According to HISS, a Si dangling bond (backed by three C) with added O near the interface of nitrided SiO2 on the polar faces of 4H-SiC (0.7 Å into the 4H-SiC from interface 1, the Si face, (0001), of 4H-SiC against nitrided SiO2) (remark: one site in one model; the site was built around H, so may be tight; a lower structure may be missing; not checked against measurements) has a binding energy (positive if bound) relative to a free O atom (charge 0 before and after) of 4.73 eV.